First-principles data

amorphous Ga-Zn oxide (Ga:Zn = 1:5), Zn atom (neighbours O at 1.93, 1.95 and 1.96 Å; nearest metal Ga at 2.67 Å; 4.94 Å from the defect) at an O vacancy holding one H (charge 0; as H on metal; the missing O was bonded to 1 Ga and 2 Zn; nearest metals Zn at 1.8 Å, Zn at 2.1 Å, Zn at 2.7 Å, Zn at 2.8 Å and Ga at 2.8 Å) by r2SCAN meta-GGA (remark: a learned potential made the glass; the structure isn't a minimum in HSE06; this form is never the stable one in HSE06) → l = 0 component of the spin population in the atom's PAW augmentation sphere 0.047 electrons, atomic p spin population (PAW sphere) 0.052 electrons, nd↑ − nd↓ in the atom's PAW sphere 0.009 electrons
gas-phase reaction MoOCl4 + C6H5OH → MoO(OC6H5)Cl3 + HCl, second reactant: a molecular model of a phenolic hydroxyl; surface modeled: an oxidised carbon mask, or a resist by r2SCAN-D4//ωB97X-D3(BJ) (remark: not checked against measurements) → 298 K reaction enthalpy -40.6 kJ/mol
Pd₂B [No. 58], (111) top surface, current along [10-1], single crystal with fully diffuse surfaces by r2SCAN + a Boltzmann size-effect model (remark: not checked against measurements; its bulk resistivity comes from a calculation that missed its lab check) → film resistivity ρ at t = 5 nm, T = 295 K 28.5 μΩ-cm, film resistivity ρ at t = 10 nm, T = 295 K 21.6 μΩ-cm, film resistivity ρ at t = 20 nm, T = 295 K 17.7 μΩ-cm
dissociation of Ir(cyclo[CCHCHCHCH])(COD)* into Ir(COD)* and cyclo[CCHCHCHCH]* on the Ir(211) surface, cod: 1,5-cyclooctadiene by rev-vdW-DF2 (remark: this method puts whole depositions too far uphill) → reaction energy relative to isolated adsorbed species, without coadsorbate interactions -0.31 eV
gaseous TaOCl, name: chlorooxotantalum by ωB97X-D3(BJ) (remark: a ground state's spin is unsure; lacks the spin-orbit correction) → charge on the Ta atom from Hirshfeld population analysis (HPA) 0.53 e, charge on the O atom from Hirshfeld population analysis (HPA) -0.37 e, charge on the Cl atom from Hirshfeld population analysis (HPA) -0.15 e
CuAl₂ (copper dialuminide) [No. 140], Sn atom occupying a Cu lattice site by r2SCAN meta-GGA → defect relaxation volume (192-site supercell) 21.0 Å^3, shortest defect–Cu distance 2.47 Å
amorphous multicomponent oxide with In, Ga and Zn cations in a mole ratio of 5:1:6, O atom (bonded to 3 In; 2.72 Å from the defect) at an O vacancy holding one H (charge +1; as H on metal; the missing O was bonded to 2 In and 2 Zn; nearest metals Zn at 2.2 Å, In at 2.2 Å, Zn at 2.6 Å, Zn at 2.6 Å and In at 2.7 Å) by r2SCAN meta-GGA (remark: such values missed their lab check; a learned potential made the glass) → C_Q(¹⁷O) 3.20 MHz, asymmetry parameter of the nuclear quadrupole interaction 0.28
substitutional fluorine impurity (F_O) in amorphous In-Ga-Zn-O of composition In:Ga:Zn = 2:1:3, at an O site originally bonded to Ga at 1.89 Å, In at 2.09 Å, In at 2.19 Å by HISS (remark: a learned potential made the glass; not checked against measurements; one site in one model; may include the glass's own relaxation; includes a lasting rearrangement of the glass) → (-1/+1) charge transition level below the CBM -1.29 eV